Calculated properties

PBEsol predicts that LiMgCl2Br in P21/m (remark: without LO-TO splitting) has a highest zone-center phonon of 362 cm-1.
WC gives substitutional K on the Sr site (K(Sr)) in CsSrCO₃F in Amm2, No. 38 (1-in-4 replacement) (remark: doubtful: it includes the strain energy of another functional's geometry) a substitution energy of 4.63 eV.